Simulation summary

compound & space group & method & result \\
\hline
ErOs$_2$Si$_2$ & I4/mmm, No. 139 & r2SCAN & main component V$_{zz}$ of the EFG tensor at Si 1.36 ×10²¹ V/m²; asymmetry parameter of the electric field gradient at Si 0.00 \\
Na$_2$Zn(PO$_4$)(OH) & P2$_1$/c, No. 14 & r2SCAN & d$_{NN}$(H–O) 0.98 Å; d$_{NN}$(P–O) 1.52 Å; d$_{NN}$(Zn–O) 1.93 Å; d$_{NN}$(Na–O) 2.28 Å \\
Ta$_2$PtSe$_6$ & C2/m, No. 12 & r²SCAN+rVV10 & net spin moment 0.00 μ_B/atom \\
ordered CsBa$_{0.5}$Sr$_{0.5}$Br$_3$ & P2$_1$/c, No. 14 & r²SCAN+rVV10 & VB1–VB2 splitting 0.00 eV \\
Hf$_2$Zr$_2$Ti$_3$ & C2/m, No. 12 & r2SCAN & imaginary part of the interband dielectric function at 3 eV 16; imaginary part of the interband dielectric function at 5 eV 7.3 \\
Tl4SmY3S8 & R-3m & r²SCAN+rVV10 & d$_{NN}$(Y–S) 2.75 Å; d$_{NN}$(Sm–S) 2.79 Å; d$_{NN}$(Tl–S) 3.19 Å \\
Mn$_4$Pd$_7$Pt & P$\bar{1}$, No. 2 & r2SCAN & density of states at the Fermi level 0.41 per eV per atom \\
Co$_2$IrSb$_6$ & P$\bar{3}$1m, No. 162 & r2SCAN & d$_{NN}$(Co–Sb) 2.50 Å; d$_{NN}$(Ir–Sb) 2.63 Å \\